DFT results

Crystal; Symmetry; System; Method; Remark; Result
ordered Ga0.25Al0.75P0.75As0.25; No. 25; neutral point defect Al_P (site 3 of 3), 32-atom cell; GGA-PBEsol; doubtful: the moment doesn't fit the electron count, so bands are partly filled on this k-mesh; "total magnetic moment per cell 1.19 μ_B; maximum atom-resolved spin moment 0.119 μ_B"
Cu2CdSiSe4; No. 82; point defect Mn_Cu (site 2 of 2), 12.5% Mn; LDA; doubtful: the moment doesn't fit the electron count, so bands are partly filled on this k-mesh; "total magnetic moment per cell 4.155 μ_B; maximum atom-resolved spin moment 3.840 μ_B"
ZnAl2O4 spinel; -; point defect Ga_Zn, 25% Ga; PBEsol+D3; doubtful; "total magnetic moment per cell 0.205 μ_B; maximum atom-resolved spin moment 0.054 μ_B"
spinel ZnIn2O4; No. 227; neutral point defect Zn_In, 28-atom cell; PBE+D3(BJ); -; "total magnetic moment per cell 1 μ_B; maximum atom-resolved spin moment 0.139 μ_B"
orthorhombic LaLuO3; -; point defect Cl_O (4-fold site), 8.33% Cl; r2SCAN+rVV10; doubtful; total magnetic moment per cell 1 μ_B
cubic Li3Bi; -; point defect Te_Bi, 1 in 8; AM05; doubtful: the moment doesn't fit the electron count, so bands are partly filled on this k-mesh; "total magnetic moment per cell 0.744 μ_B; maximum atom-resolved spin moment 0.017 μ_B"
KH2N; P21/m; neutral N interstitial, 32-atom cell; GGA-PBE; -; "total magnetic moment per cell 1 μ_B; maximum atom-resolved spin moment 0.299 μ_B"
ordered Zr0.25Ti0.75O2; No. 6; point defect Nb_Ti (site 3 of 3), 1 in 6; GGA-PBE; doubtful: the moment doesn't fit the electron count, so bands are partly filled on this k-mesh; "total magnetic moment per cell 0.558 μ_B; maximum atom-resolved spin moment 0.194 μ_B"
GeBiSb3Se7; No. 156; neutral point defect Se_Sb (site 3 of 3), 36-atom cell; r²SCAN; doubtful: the moment doesn't fit the electron count, so bands are partly filled on this k-mesh; "total magnetic moment per cell 0.740 μ_B; maximum atom-resolved spin moment 0.041 μ_B"
Si6Ge5Sn; No. 156; neutral point defect V_Si (site 4 of 6), 36-atom cell; r²SCAN; doubtful: the moment doesn't fit the electron count, so bands are partly filled on this k-mesh; "total magnetic moment per cell 0.666 μ_B; maximum atom-resolved spin moment 0.056 μ_B"
PbFCl-type BaFBr; -; neutral point defect V_F, 24-atom cell; GGA-PBE; doubtful; total magnetic moment per cell 1 μ_B
L21 Co2FeSi; -; point defect Ni_Fe, 1 in 8; GGA-PBEsol; -; "total magnetic moment per cell 37.84 μ_B; maximum atom-resolved spin moment 2.756 μ_B"
beta-Si3N4; No. 176; neutral point defect N_i, 28-atom cell; PBE+D3; -; "total magnetic moment per cell 1 μ_B; maximum atom-resolved spin moment 0.200 μ_B"
ScAlO3; No. 155; neutral point defect V_Al, 40-atom cell; GGA-PBEsol; -; "total magnetic moment per cell 3.001 μ_B; maximum atom-resolved spin moment 0.255 μ_B"
Hf2SnSiO8; I-4m2; neutral Hf vacancy (4-fold site), 24-atom cell; r²SCAN; -; "total magnetic moment per cell 4 μ_B; maximum atom-resolved spin moment 0.498 μ_B"
MgGa2O4; No. 141; point defect Cu_Mg, 1 in 4; GGA-PBE; -; "total magnetic moment per cell 1 μ_B; maximum atom-resolved spin moment 0.602 μ_B"
Ga3V3N8; No. 6; point defect Si_N (site 3 of 8), 1 in 16; GGA-PBEsol; -; total magnetic moment per cell 3 μ_B
3C-SiC; No. 216; neutral point defect V_C, 54-atom cell; GGA-PBE; doubtful: the moment doesn't fit the electron count, so bands are partly filled on this k-mesh; "total magnetic moment per cell 0.628 μ_B; maximum atom-resolved spin moment 0.037 μ_B"
CdSnO3; R32; N substituting for O (4-fold site), 8.33% N; GGA-PBEsol; -; "total magnetic moment per cell 1 μ_B; maximum atom-resolved spin moment 0.428 μ_B"
ReSTe; No. 119; neutral point defect V_S, 24-atom cell; GGA-PBEsol; doubtful; "total magnetic moment per cell 0.233 μ_B; maximum atom-resolved spin moment 0.157 μ_B"
ordered MoS0.5Te1.5; No. 44; point defect Bi_Te (site 3 of 3), 16.7% Bi; rev-vdW-DF2; doubtful; "total magnetic moment per cell 0.102 μ_B; maximum atom-resolved spin moment 0.031 μ_B"
Li2TaSbO6; No. 146; point defect Ti_Ta, 1 in 4; mBJ; -; "total magnetic moment per cell 1 μ_B; maximum atom-resolved spin moment 0.299 μ_B"
MnCoF4; No. 35; neutral point defect V_Co, 24-atom cell; GGA-PBE; doubtful: the moment doesn't fit the electron count, so bands are partly filled on this k-mesh; "total magnetic moment per cell 1.8 μ_B; maximum atom-resolved spin moment 4.444 μ_B"
GaBP2; No. 160; neutral point defect V_P (next to 3 B and 1 Ga), 28-atom cell; GGA-PBEsol; doubtful; total magnetic moment per cell 1.001 μ_B
Mg2PCl; No. 160; point defect Te_Cl, under +1.2% of biaxial strain in the (0001) plane (on the ordered crystal's own axes), 1 in 7; GGA-PBEsol; doubtful: the moment doesn't fit the electron count, so bands are partly filled on this k-mesh; "total magnetic moment per cell 0.555 μ_B; maximum atom-resolved spin moment 0.073 μ_B"
cubic SrF2; Fm-3m; neutral H interstitial, 24-atom cell; r²SCAN; -; "total magnetic moment per cell 1 μ_B; maximum atom-resolved spin moment 0.376 μ_B"
CsCrS2; No. 166; point defect P_S, 1 in 14; vdW-DF-cx; -; "total magnetic moment per cell 20 μ_B; maximum atom-resolved spin moment 3.140 μ_B"
ordered Ga0.5Al1.5O3; No. 146; point defect Sn_Ga, 1 in 4; r²SCAN; -; "total magnetic moment per cell 1 μ_B; maximum atom-resolved spin moment 0.150 μ_B"
Mg2SnSiO6; R3; neutral Mg-on-Sn antisite, 40-atom cell; GGA-PBEsol; -; "total magnetic moment per cell 1.998 μ_B; maximum atom-resolved spin moment 0.192 μ_B"
Ge2SiN4; I-42d; In substituting for Ge, 25% In; GGA-PBEsol; -; "total magnetic moment per cell 1 μ_B; maximum atom-resolved spin moment 0.136 μ_B"
fluorite-type SrCl2; -; neutral point defect V_Sr, 24-atom cell; PBE+D3; -; "total magnetic moment per cell 1.915 μ_B; maximum atom-resolved spin moment 0.178 μ_B"
ordered In0.5Ga0.5AlO3; No. 146; neutral point defect Al_i, 40-atom cell; GGA-PBE; doubtful; "total magnetic moment per cell 0.107 μ_B; maximum atom-resolved spin moment 0.023 μ_B"